First-principles data

Formula & Space group & Case & Method & Net spin moment of the cell [μB] & Largest spin moment on one atom [μB] \\
\hline
Tl2CuAsO4 & No. 4 & Va_Tl^0 center (4-fold site), periodic cell with 32 atoms & TM & 1 & 0.210 \\